Calculated properties

At the transition-state theory with Eckart tunneling on PW6B95-D3(BJ)//ωB97X-D3(BJ) level, the gas-phase protolysis Pt(CH2CHCH2)2 + CH3C(O)OH → Pt(CH2CHCH2)(CH3C(O)O) + CH3CHCH2 (remark: the same calculation in ωB97M-V missed its lab check on rates; part of the path wasn't followed, so the barrier may be higher) shows a log10 k_HPL at 100 °C (k in cm³/molecule/s) of -22.7, a log10 k_HPL at 200 °C (k in cm³/molecule/s) of -21.1, a log10 k_HPL at 300 °C (k in cm³/molecule/s) of -20.0 and a log10 k_HPL at 400 °C (k in cm³/molecule/s) of -19.3.

According to r2SCAN meta-GGA, C on S's site in 2H-WS2 (P63/mmc) (2H polytype, at the measured lattice, charge -2, C3v symmetry, local vibrational mode: the 2nd highest of 3) has a wave number within the harmonic approximation of 621 cm⁻¹ and a vibrational frequency in the harmonic approximation with the defect's C labelled as ¹³C rather than ¹²C of 599 cm⁻¹.

According to RPBE//r²SCAN+rVV10, the etch step (*Ge)2(*GeH)GeBr + H2O(g) → (*Ge)2GeBr(OH) + *GeH2 (H2O breaking the Ge-Ge dimer bond) on Ge(100)-(2×1):H with one H per dimer atom (lateral cell size: 1.28 nm²) (remark: not checked against measurements) has a pre-reaction adsorption energy (negative = favorable) of 0.03 eV and a relative energy of the product (separated reactants = 0) of 0.62 eV.

According to HSE06-D3//r²SCAN+rVV10, Si(OEt)4 adsorbed on fluorinated β-Ga2O3(010), with 2.9 terminal F and 8.7 bridging F per nm² (not dissociated, surface concentration 0.73E14 cm-2) (remark: not checked against measurements; the surface is metastable, as it has a lower form) has a ΔE_ads (negative means binding) of -2.20 eV.

At the r2SCAN meta-GGA level, a Zn atom (bonded to 4 O; 3.93 Å from the defect) at an O vacancy holding one H (charge +1; as H on metal; the missing O was bonded to 2 In and 2 Zn; nearest metals Zn at 2.0 Å, In at 2.1 Å, Zn at 2.1 Å, In at 2.5 Å and Zn at 2.9 Å) in amorphous In-Zn oxide (In:Zn = 1:2) (remark: not checked against measurements; a learned potential made the glass; without the cell's charged background, about 0.2 eV higher per unit of positive charge; with the core hole its sign may differ) shows an initial-state Zn 1s core-level binding energy shift relative to the Zn average in the defect-free film of 0.06 eV and a Zn 1s binding energy shift without final-state effects, relative to the same atom in the absence of the defect of -0.08 eV.

At the HSE06-D3(BJ)//r²SCAN+rVV10 level, the reaction O-H* + InBr3 → O-InBr2* + HBr (first ligand exchange) on hydroxylated bixbyite In2O3(111), with 3.4 bridging OH per nm² (1.78 nm² cell) (remark: not checked against measurements) shows an adsorption energy prior to reaction, negative for binding of -2.73 eV, an E(separated products) − E(separated reactants) of -0.32 eV, a reaction energy from separated reactants to separated products, best site found of -0.71 eV, a ΔE_rxn from the separated reactants to the adsorbed products, prior to desorption of -0.75 eV and a desorption energy E_des (gaseous product) of 0.43 eV.

At the LDA on r²SCAN+rVV10 geometries level, a free-standing (101) film of 6 cation layers cut from tetragonal (P42/nmc) ZrO2 (indexed on a 3.6 × 3.6 × 5.2 Å cell, 1×2 cell, bare, doped with 2 La for Zr and 1 O vacancy per 91 Å² cell, dopants in the second cation layer) (remark: the same calculation in r2SCAN+rVV10 missed its lab check; the doped film is only metastable with the dopants in the middle) shows a dopant segregation energy (mid-film reference, negative when segregation is favored) of -0.613 eV per La.

At the r2SCAN meta-GGA level, an O atom (bonded to 3 Ga; 2.88 Å from the defect) at an O vacancy (charge +2; the missing O was bonded to 3 Ga; nearest metals Ga at 2.4 Å, Ga at 2.7 Å, Ga at 2.9 Å, Ga at 3.3 Å and Ga at 3.5 Å) in amorphous In-Ga-Zn oxide (In:Ga:Zn = 1:4:1) (remark: not checked against measurements; a learned potential made the glass; without the cell's charged background, about 0.2 eV higher per unit of positive charge; with the core hole its sign may differ) shows an initial-state O 1s core-level binding energy shift relative to the O average in the defect-free film of 0.15 eV and an O 1s binding energy shift without final-state effects, relative to the same atom in the absence of the defect of 0.07 eV.

At the r2SCAN meta-GGA level, β-Ga2O3 (C2/m) with Mn on 4.17% of the Ga sites (1.6×10²¹ cm⁻³) (periodic array of neutral dopants, site beside 6 O, at the undoped r2SCAN lattice, second-lowest competing form, site symmetry m) (remark: not checked against measurements) shows an energy relative to the preferred form with site symmetry m of 0.57 eV, a ⟨dNN⟩ around Mn of 1.972 Å, a min. NN distance of Mn of 1.915 Å, a longest bond length around Mn of 2.034 Å, a magnitude of the Mn off-centring from the lattice site of 0.06 Å and a total moment μ_tot per dopant of 2 Bohr magnetons.

According to rev-vdW-DF2, the band of the symmetric C-H stretch of CH3 bonded to C (one mode per cell) at the reacting site after the step EtSH → SEt* + H* (EtSH dissociates at a bond to H) on clean Ru(0001) surface (slab model with a cell area of 1.0 nm²) (remark: not checked against measurements; the product may have lower forms) has an absolute IR intensity A per cell (E-field perpendicular to the surface) of 4.2 km/mol.

According to ωB97X-D3(BJ), the reactant complex of the gas-phase protolysis Zr(CH3O)Cl3 + CH3OH → Zr(CH3O)2Cl2 + HCl (singlet) has a H-Cl bond distance (bond that forms during the reaction) of 2.66 Å and a Mayer bond order of the new H–Cl bond made by the reaction of 0.00.

According to r²SCAN with a full core hole, an O atom (neighbours Ga at 1.80 Å (which has 4 O), In at 2.02 Å (6 O), In at 2.22 Å (7 O)) in indium gallium oxide (amorphous, 1 In per 2 Ga) (non-defective cell, melt-quench realization 7, spectrum broadened by 1 eV, photon energies calibrated using the experimental ZnO peak) (remark: such values missed their lab check; a learned potential made the glass) has an oxygen K-edge XAS onset (0.25 Mb cross-section threshold) of 531.84 eV, a center of gravity of the O K-edge absorption from 528 to 548 eV of 538.81 eV, a photon energy of the 1st of 3 absorption maxima at the oxygen K edge of 533.2 eV, a photon energy of O K-edge absorption peak 2 of 3 of 535.5 eV and an O K-edge XAS peak energy E_peak (3rd of 3) of 540.0 eV.

At the binary-encounter-Bethe (BEB) theory on G0W0 levels//ωB97X-D3(BJ) level, gaseous WCl(OH) (name: chloro(hydroxo)tungsten) (remark: not checked against measurements; a ground state's spin is unsure) shows a k_ion (Maxwellian electrons, kBT = 2 eV) of 9.9e-16 m³/s, a k_ion (Maxwellian electrons, kBT = 3 eV) of 5.3e-15 m³/s, a k_ion (Maxwellian electrons, kBT = 5 eV) of 2.5e-14 m³/s and a k_ion (Maxwellian electrons, kBT = 10 eV) of 1e-13 m³/s.

At the PBE0-D3(BJ)//ωB97X-D3(BJ) level, an intermediate of the gas-phase ligand exchange Ta(CH3O)5 + SiH3N(CH3)2 → Ta(N(CH3)2)(CH3O)4 + SiH3OCH3 (S = 0, new bonds formed and old bonds not yet broken) (remark: not checked against measurements) shows an enthalpy at 298 K with respect to the infinitely separated reactants of -61.5 kJ mol⁻¹.

At the rev-vdW-DF2//r²SCAN+rVV10 level, the etch step (*N)2(*NH)Si(NH2) + H2O(g) → (*N)2(*NH)Si(OH) + NH3(g) (H2O replacing NH2) on amorphous Si3N4 with 4.3 NH2 and 4.3 NH per nm² (at the Si that starts bonded to N at 1.71, N at 1.71, N at 1.81 and N at 1.85 Å, whose 1.71 Å bond breaks, 1.16 nm² cell) (remark: r2SCAN+rVV10 missed its lab check on barriers; its edge-sharing tetrahedra may be unusually reactive; one patch of a glass that a learned potential made; one site of one small amorphous model; other bonds change too; the surface is metastable, as it has a lower form) shows a reaction barrier measured from the adsorbed initial state of 1.54 eV.

According to PBE0-D3(BJ)//ωB97X-D3(BJ), the insertion reaction B(CH₃)₃ + SiHCl → CH₃B(CH₃)SiHClCH₃ in the gas phase has a molar reaction enthalpy ΔrH at T = 298 K of -184.5 kJ mol⁻¹.